Computed values

Q: What does r2SCAN+U give for monoclinic CuO [C2/c] (temperature: 300)?
A: The share of the heat-carrying phonons' scattering that is by four-phonon collisions at 300 K by the Boltzmann equation in r2SCAN+U is 7.8 %, the free path beyond which half of the heat is carried at 300 K by the Boltzmann equation in r2SCAN+U is 80.5 nm and the rise in the lattice thermal conductivity in r2SCAN+U at 300 K with one isotope of each element is 3.9 %.

Task: estimate the DFT-r2SCAN result for La5Ni2B2N5 [I4/mmm].
Answer: energy of formation -1.3 eV per atom

Task: estimate the r2SCAN+U result for RbCrTiV2O8 [Cm].
Answer: energy above competing phases 9 meV/atom

Q: What does DFT-r2SCAN give for ErCo2B2C [I4/mmm]?
A: The volume is 11 Å³ per atom.